{"compound": "triclinic SrCaPd2CuGe3", "space_group": "P1, no. 1", "system": "uniaxial strain ε = +2% along [001]", "method": "r2SCAN", "maximum distance from Cu to its first-shell neighbors [angstrom]": 2.436, "average strain perpendicular to the loading direction [%]": -0.944}
{"compound": "tetragonal FeIrPt6", "space_group": "I4/mmm, no. 139", "system": "biaxial ε_∥ = +1%, (001) plane", "method": "PBEsol", "strain energy [meV atom⁻¹]": 3.423, "average in-plane stress (tensile positive) [GPa]": 3.726}
{"compound": "tetragonal Co2PdFe4", "space_group": "I4mm, no. 107", "method": "HSE06", "calculated E_g [eV]": 0.00}
{"compound": "orthorhombic Nb3C4", "space_group": "Immm, no. 71", "system": "lattice fixed to that of Nb3B4", "method": "PBEsol", "bulk elastic modulus [GPa]": 273}